Relaxed structures from a DFT study of the aqueous oxidation of the Si-Si bond of SiH2-Si on an edge of a ten-atom cage cut from silicon and capped with H, as on a (100) face (a cluster model of silicon) by H2SO5; 3 further explicit waters, its parts already together, one-step oxidation

They can include metastable forms and fragments. Learned potentials proposed many of the starting structures.

The reactants' complex (24 H, 8 O, 1 S and 10 Si atoms, singlet), relaxed in B3LYP-D4 in a continuum of water:
43
pbc="F F F"
Si -1.733 -1.466 -3.334
Si -0.459 0.117 -4.515
Si 1.826 -0.396 -4.361
Si 2.467 -0.472 -2.103
Si 1.178 -2.133 -1.062
Si -1.085 -1.509 -1.074
Si -1.514 0.636 -0.223
Si -0.17 2.215 -1.321
Si -0.782 2.249 -3.586
Si 2.091 1.621 -1.109
O -1.056 -2.317 3.01
O -0.043 -1.483 2.422
S 1.354 -1.519 3.313
O 0.963 -1.135 4.673
O 1.885 -2.858 3.229
O 2.089 -0.493 2.593
O 0.912 2.132 2.97
O -0.521 1.033 4.76
O -2.598 -0.165 3.749
H -1.539 -2.811 -3.947
H -3.177 -1.119 -3.451
H -0.876 0.127 -5.948
H 2.617 0.635 -5.09
H 2.1 -1.715 -4.998
H 3.914 -0.822 -2.005
H 1.683 -2.416 0.302
H 1.302 -3.387 -1.859
H -1.903 -2.522 -0.346
H -2.946 0.956 -0.489
H -1.304 0.715 1.245
H -0.392 3.563 -0.718
H -2.211 2.652 -3.707
H 0.038 3.248 -4.327
H 2.473 1.582 0.329
H 2.941 2.647 -1.777
H -1.688 -1.624 3.34
H 1.404 1.341 2.664
H 0.431 2.454 2.19
H -1.388 0.674 4.37
H 0.059 0.217 4.875
H -0.033 1.58 4.025
H -3.356 -0.278 4.346
H -2.957 0.244 2.943

The products' complex (24 H, 8 O, 1 S and 10 Si atoms, singlet), relaxed in B3LYP-D4 in a continuum of water:
43
pbc="F F F"
Si -2.567 2.491 -2.211
Si -3.156 0.29 -2.785
Si -4.168 -0.746 -0.939
Si -2.68 -0.791 0.878
Si -2.14 1.432 1.382
Si -1.051 2.473 -0.414
Si 0.896 1.44 -1.209
Si 0.528 -0.779 -1.884
Si -1.233 -0.884 -3.446
Si -0.987 -2.339 0.384
O 0.269 -1.795 -0.576
O 0.634 -0.036 1.818
S 1.102 -0.411 3.14
O 2.009 -1.584 3.075
O 1.995 0.794 3.682
O 0.079 -0.562 4.154
O 3.857 1.402 1.878
O 4.252 -0.586 -0.002
O 2.621 -2.344 0.713
H -1.955 3.168 -3.388
H -3.796 3.245 -1.839
H -4.109 0.306 -3.933
H -4.575 -2.132 -1.302
H -5.397 0.013 -0.574
H -3.398 -1.408 2.035
H -3.46 2.124 1.488
H -1.454 1.613 2.682
H -0.734 3.883 -0.041
H 2.039 1.559 -0.272
H 1.269 2.154 -2.467
H 1.764 -1.299 -2.529
H -1.562 -2.306 -3.743
H -0.697 -0.262 -4.691
H -0.367 -2.889 1.61
H -1.628 -3.464 -0.35
H 2.708 1.033 3.013
H 1.791 -2.211 0.18
H 4.684 1.667 2.314
H 3.565 2.191 1.39
H 3.328 -1.632 0.385
H 5.173 -0.885 0.049
H 2.385 -2.077 1.677
H 4.166 0.142 0.663
